Task: estimate the PBE result for rhombohedral CrCuS2 in R3m.
Answer: crystal density 4.59 g/cm3, energy above the convex hull of competing phases 35 meV per atom and cohesive energy per atom 3.97 eV atom⁻¹

Q: What does r2SCANh give for tetragonal Al2MgP4Sn in I-4?
A: The volume per atom is 22.4 Å³/atom.

Task: estimate the PBEsol result for tetragonal CdLa2Sn2 in P4/m.
Answer: ΔE_f -0.61 eV atom⁻¹

Q: What does r2SCAN give for tetragonal BCaNNi in P4/nmm?
A: The shear modulus of elasticity is 80 GPa and the E-modulus is 202 GPa.

Q: What does r2SCAN+rVV10 give for rhombohedral KLaO2 in R-3m?
A: The magnetic moment per atom is 0.00 μB per atom.

Q: What does r2SCAN give for tetragonal Br2KTl in P4/mmm?
A: The high-frequency dielectric constant ε_∞ (r2SCAN) is 3.53.

Q: What does r2SCAN give for La2BeP4 in I-42d?
A: The high-frequency dielectric constant ε_∞ (r2SCAN) is 17.46.

Task: estimate the r2SCAN+U result for monoclinic CaF5V in C2/c.
Answer: maximum on-site magnetic moment 1.51 μ_B, μ_0M 0.00 T and energy by which FM order is favored over the best competing order -3 meV per magnetic atom